compound & functional & work of adhesion (Wad) [J/m2] & interlayer sliding stiffness [GPa/nm] & van der Waals gap (nucleus to nucleus) [Å] \\
\hline
PdI2O6 bilayer & r2SCAN+rVV10 & 0.784 & 76.5 & 1.05 \\